## Ti2NbAl3 (Cmmm, #65)
PET-OMat-S (machine-learned potential) results
heat of formation: -0.4 eV per atom

## Li3MgRh4Zn4 (Cm, #8)
DFT (PBEsol) results
heat of formation: -0.3 eV per atom

## ordered Sn0.25Si0.75 (Cm, #8)
PET-OMat-S (machine-learned potential) results
heat of formation: 0.2 eV per atom

## MgInAl (P4/nmm, #129)
HSE06 hybrid DFT results
remark: doubtful: it includes the strain energy of another functional's geometry
heat of formation: 0.0 eV per atom

## HfSn4SSe9 (Cm, #8), 2D sheet, 1L nanosheet
rev-vdW-DF2 results
remark: doubtful: it includes the strain energy of another functional's geometry
heat of formation: -0.4 eV per atom

## ScGaN2 (R-3m)
LAK results
remark: doubtful: it includes the strain energy of another functional's geometry
heat of formation: -1.1 eV per atom

## VSiSb (P4/nmm, #129)
r2SCAN+rVV10 results
heat of formation: -0.3 eV per atom

## LaZr2Sn (Cmcm, #63)
PET-OMat-S (machine-learned potential) results
heat of formation: -0.5 eV per atom

## InGa2Te3 (C2/m, #12)
rev-vdW-DF2 results
heat of formation: -0.3 eV per atom

## Ru3Ir2Co5 (P3m1, #156)
DFT (PBEsol) results
heat of formation: 0.1 eV per atom

## CuCoAl (P-62m)
mBEEF results
remark: doubtful: it includes the strain energy of another functional's geometry
heat of formation: -0.2 eV per atom

## KLaZr2O6 (I-42m, #121)
r2SCAN meta-GGA results
heat of formation: -3.5 eV per atom

## Ta2NbSi2 (P4/mbm)
DFT-LDA results
remark: doubtful: it includes the strain energy of another functional's geometry
heat of formation: -0.6 eV per atom

## Hg2Zn3CdS2Se4 (P1, #1)
DFT (PBEsol) results
remark: doubtful: it relaxed to a cell whose proportions differ from the given one's by over 8%
heat of formation: -0.5 eV per atom

## SrGaTaO5 (C2/c, #15)
MACE-MPA-0+D3(BJ) (machine-learned potential) results
heat of formation: -2.9 eV per atom

## Ti3RhCo2Ir6 (P2/m, #10)
r2SCAN meta-GGA results
heat of formation: -0.6 eV per atom

## PdAuSn4 (P4/mmm, #123)
r2SCAN+SOC results
remark: doubtful: it includes the strain energy of another functional's geometry
heat of formation: -0.2 eV per atom

## AuInTe2 (Pccm, #49), 2D sheet, 1L nanosheet
r2SCAN+rVV10 results
heat of formation: -0.1 eV per atom

## kagome-staircase Ni3V2O8
DFT (PBEsol) results
remark: doubtful: it includes the strain energy of another functional's geometry
heat of formation: -1.6 eV per atom

## MgMo4Ir5 (P4/mmm, #123)
r2SCAN meta-GGA results
heat of formation: -0.3 eV per atom

## Al4Se3SCl4 (P3m1, #156)
PET-MAD-S 1.6+D3(BJ) (machine-learned potential) results
heat of formation: -1.4 eV per atom

## In4HgTe3 (P2/c, #13)
PET-OMAD-S (machine-learned potential) results
heat of formation: -0.2 eV per atom

## Fe4PdNi5 (Pmmm)
DFT-LDA results
remark: doubtful: it includes the strain energy of another functional's geometry
heat of formation: 0.0 eV per atom

## Li2TiF6 (P-31m, #162)
MS0 results
heat of formation: -3.3 eV per atom

## Ti2Si (I4/mcm, #140)
optB88-vdW results
remark: doubtful: it includes the strain energy of another functional's geometry
heat of formation: -0.6 eV per atom

## SrAu2Ge2 (P4/nmm, #129)
PET-OMat-S (machine-learned potential) results
heat of formation: -0.5 eV per atom

## MgHg2S3 (Imm2, #44)
revTPSS results
remark: doubtful: it includes the strain energy of another functional's geometry
heat of formation: -0.5 eV per atom

## TaV4Si (Cmmm)
r2SCAN meta-GGA results
heat of formation: -0.2 eV per atom

## Sr2IrRhO8 (C2)
r2SCAN meta-GGA results
heat of formation: -1.5 eV per atom

## Tl2MnGeCl6 (R-3, #148)
DFT-LDA results
remark: not the ground state; doubtful: it includes the strain energy of another functional's geometry
heat of formation: -1.1 eV per atom

## AgAu3Sb4Te4 (Cm, #8)
PET-OMat-S (machine-learned potential) results
remark: doubtful: it relaxed to a cell whose proportions differ from the given one's by over 8%
heat of formation: 0.0 eV per atom

## KNaHg2Br6 (R-3)
r2SCAN+SOC results
remark: doubtful: it includes the strain energy of another functional's geometry
heat of formation: -1.2 eV per atom